r2SCAN meta-GGA gives MgBe3H4F4 [C2, No. 5] (remark: doubtful) a hole conductivity effective mass (directional harmonic mean) of 4.096 mₑ.
r2SCAN+D3(BJ) predicts that ordered RaZr0.5Ti0.5O3 [Fm-3m, No. 225] (remark: doubtful) has a hole conductivity effective mass (directional harmonic mean) of 1.347 mₑ.
r2SCAN meta-GGA gives ScBrI2 [P21/m, No. 11] (remark: doubtful) a hole conductivity effective mass (directional harmonic mean) of 0.544 mₑ.
r2SCAN meta-GGA gives Ti2Ge5C7 [R3m] a hole conductivity effective mass (directional harmonic mean) of 0.513 mₑ.
r2SCAN meta-GGA gives zinc silicate [P-3m1, No. 164] a hole conductivity effective mass (directional harmonic mean) of 1.321 mₑ.
DFT (PBEsol) predicts that NaZnCl3 (sodium zinc chloride) [R-3, No. 148] (remark: doubtful) has a hole conductivity effective mass (directional harmonic mean) of 1.685 mₑ.
r2SCAN+D4 gives Al4PAs2Sb [R3m] a hole conductivity effective mass (directional harmonic mean) of 0.285 mₑ.
r2SCAN+D3(BJ) predicts that YLuAt6 [Amm2, No. 38] has a hole conductivity effective mass (directional harmonic mean) of 0.956 mₑ, a highest zone-center phonon frequency of the computed cell of 163.8 cm^-1 and a mixing enthalpy with respect to Cmcm LuAt3 and Cmcm YAt3 of 0.890 meV per atom.
DFT (PBEsol) predicts that SrZnAl2O5 (strontium zinc aluminum oxide) [C2, No. 5] has a hole conductivity effective mass (directional harmonic mean) of 2.089 mₑ, a shear modulus (VRH average) of 30.02 GPa, an isotropic Young's modulus in the Voigt–Reuss–Hill (VRH) scheme of 82.19 GPa, a νH of 0.369 and a polycrystalline longitudinal sound velocity of 5.742 km s⁻¹.
TASK predicts that CsTlPb2Cl6 [R3] has a hole conductivity effective mass (directional harmonic mean) of 0.413 mₑ.
r2SCAN meta-GGA predicts that BaHfAs2O8 [C2/m, No. 12] (remark: doubtful) has a hole conductivity effective mass (directional harmonic mean) of 3.644 mₑ.
DFT (PBEsol) gives intermetallic LiZrIrSn [F-43m, No. 216] a hole conductivity effective mass (directional harmonic mean) of 0.663 mₑ, a shear modulus (VRH average) of 78.70 GPa, an isotropic Young's modulus in the Voigt–Reuss–Hill (VRH) scheme of 201.4 GPa, a C11 of 220.6 GPa and a C12 of 118.3 GPa.
DFT (PBEsol) gives KNaSe (potassium sodium selenide) [P4/nmm, No. 129] (remark: doubtful) a hole conductivity effective mass (directional harmonic mean) of 1.284 mₑ.
r2SCAN+rVV10 predicts that La4Sb2S3 [P-3m1, No. 164] has a hole conductivity effective mass (directional harmonic mean) of 0.477 mₑ.
r2SCAN+D3(BJ) gives bismuth niobate [Cmc21, No. 36] a hole conductivity effective mass (directional harmonic mean) of 1.502 mₑ.
MS1 gives Ag2HgGeTeSSe2 [P1, No. 1] (remark: doubtful: the gap is so narrow that the bands may be inverted) a hole conductivity effective mass (directional harmonic mean) of 0.167 mₑ.
DFT (PBEsol) gives Sr2MnZnO2Se2 [Cm, No. 8] (remark: doubtful) a hole conductivity effective mass (directional harmonic mean) of 3.170 mₑ.
r2SCAN meta-GGA predicts that CsRhTe2 [R-3m] has a hole conductivity effective mass (directional harmonic mean) of 0.758 mₑ.
DFT-LDA predicts that CsYIn2I6 (cesium yttrium indium iodide) [R3, No. 146] has a hole conductivity effective mass (directional harmonic mean) of 0.523 mₑ.
r2SCAN+rVV10 predicts that Zn5NiO6 (zinc nickel oxide) [C2/m, No. 12] has a hole conductivity effective mass (directional harmonic mean) of 1.036 mₑ and a max. atomic spin moment ms of 1.658 μ_B.
LDA+U predicts that LaInCu2O4 (lanthanum indium copper oxide) [P-3m1, No. 164] (remark: doubtful) has a hole conductivity effective mass (directional harmonic mean) of 3.072 mₑ.
DFT-LDA predicts that ordered NaInSe0.5Te1.5 [C2, No. 5] has a hole conductivity effective mass (directional harmonic mean) of 0.364 mₑ.
r2SCAN meta-GGA predicts that Mg3Zn3S2Se4 [Cm, No. 8] has a hole conductivity effective mass (directional harmonic mean) of 0.559 mₑ.
DFT-LDA predicts that Cd5S2Se2Te [Imm2] has a hole conductivity effective mass (directional harmonic mean) of 0.131 mₑ.
mBJ gives ordered Sc0.5In0.25Al0.25N [P4mm, No. 99] a hole conductivity effective mass (directional harmonic mean) of 0.664 mₑ.
MVS predicts that potassium metaborate [C2/m, No. 12] (remark: doubtful) has a hole conductivity effective mass (directional harmonic mean) of 2.988 mₑ.
r2SCAN meta-GGA predicts that rock-salt CsF [Fm-3m] (+1.6% uniaxial strain along [001]) has a hole conductivity effective mass (directional harmonic mean) of 1.953 mₑ, a total energy per atom referenced to zero strain of 0.714 meV per atom and a uniaxial stress (+ tensile, − compressive) of 0.678 GPa.
r2SCAN+D3(BJ)-ATM gives CsRbLi2Hg2Se4 [Cmm2] (remark: doubtful) a hole conductivity effective mass (directional harmonic mean) of 1.363 mₑ.
DFT (PBEsol) gives Cs2SrZn2Se2S2 [C2/m, No. 12] a hole conductivity effective mass (directional harmonic mean) of 0.662 mₑ, a shear modulus (VRH average) of 16.16 GPa, an isotropic Young's modulus in the Voigt–Reuss–Hill (VRH) scheme of 40.58 GPa, a highest zone-center phonon frequency of the computed cell of 311.8 cm^-1, a mixing enthalpy with respect to C2/m Cs2SrZn2Se4 and C2/m Cs2SrZn2S4 of -6.941 meV per atom and a νH of 0.256.
HSE06 hybrid DFT gives LiCu2PSe4 [I-42m, No. 121] (remark: doubtful) a hole conductivity effective mass (directional harmonic mean) of 0.558 mₑ.
DFT-LDA predicts that SrGeN2 [I-42d, No. 122] has a hole conductivity effective mass (directional harmonic mean) of 0.891 mₑ.
DFT (PBEsol) gives CsRbHfCl4Br2 [I-4m2, No. 119] (remark: doubtful) a hole conductivity effective mass (directional harmonic mean) of 1.358 mₑ.